Compound  Case  Method  Remark  Result
freestanding (101)-oriented tetragonal ZrO$_{2}$ (P42/nmc) thin film with a thickness of 5 cation layers  indexed on a 3.6 × 3.6 × 5.2 Å cell, with 1 HCl taken up on each face per 45 Å² cell  r²SCAN+rVV10  not checked against measurements  interlayer relaxation between cation layers 1 and 2 relative to the bulk (numbered from the surface, averaged over both faces) -0.1 %; interlayer relaxation between cation layers 2 and 3 relative to the bulk (numbered from the surface, averaged over both faces) 0.1 %
polar o-phase (Pca21) HfO$_{2}$ (101) film with 8 layers of metal ions and vacuum on both sides  polar axis c, with 1 × (O replaced by NH) on each face per 36 Å² cell  r²SCAN+rVV10  not checked against measurements; it may have no barrier to the lower form; only metastable  deviation of the cation interplanar spacing d_1,2 from its bulk value (planes indexed from the surface with positive polarization charge) -24.5 %; deviation of the cation interplanar spacing d_2,3 from its bulk value (planes indexed from the surface with positive polarization charge) 10.9 %; deviation of the cation interplanar spacing d_3,4 from its bulk value (planes indexed from the surface with positive polarization charge) -2.6 %; deviation of the cation interplanar spacing d_4,5 from its bulk value (planes indexed from the surface with positive polarization charge) 1.7 %; deviation of the cation interplanar spacing d_5,6 from its bulk value (planes indexed from the surface with positive polarization charge) 2.0 %; deviation of the cation interplanar spacing d_6,7 from its bulk value (planes indexed from the surface with positive polarization charge) 5.8 %
polar o-phase (Pca21) Hf$_{0.5}$Zr$_{0.5}$O$_{2}$ (001) film with 4 layers of metal ions and vacuum on both sides  polar axis c, Hf and Zr in alternate planes, with 2 H2O taken up on each face per 26 Å² cell, faces named by its polarization as cut  r²SCAN+rVV10  not checked against measurements; the film left that phase as it relaxed, and what it became depends on the search  deviation of the cation interplanar spacing d_1,2 from its bulk value (planes indexed from the surface with positive polarization charge) 8.9 %; deviation of the cation interplanar spacing d_2,3 from its bulk value (planes indexed from the surface with positive polarization charge) -6.4 %; deviation of the cation interplanar spacing d_3,4 from its bulk value (planes indexed from the surface with positive polarization charge) 8.9 %